Computed values

[HSE06 hybrid DFT] CuGeO3, neutral Cu vacancy in a sheet, 30-atom cell (remark: not the ground state): E_vac − E_VBM = 7.87 eV
[HISS] SrNiTeO6(11-20) slab (space group P312), 10.0 Å film (remark: doubtful: the cells may be in different spin or electronic states, so their differences needn't come from the stated change): E_vac − E_VBM = 8.24 eV
[HISS] In2S3 (indium sulphide) (space group Pbam), two-dimensional structure, 2 layers: E_vac − E_VBM = 7.23 eV
[r2SCAN meta-GGA] BeZnTe2 (beryllium zinc telluride) (space group Pna21), (010) surface, 16.5 Å film: E_vac − E_VBM = 5.45 eV